First-principles data

Within r2SCAN+rVV10, CaPbInCl<sub>5</sub> in No. 15 is found to have a field gradient Vzz (In) of 3.25 ×10²¹ V/m², a field gradient's asymmetry (In) of 0.26, a quadrupole coupling size (In) of 60.6 MHz and a highest NQR line (In) of 10.1 MHz.
Within DFT-r2SCAN, Ca3Mg2Pd4 in C2/m is found to have a nearest neighbours (Mg–Pd) of 2.60 Å and a nearest neighbours (Ca–Pd) of 2.92 Å.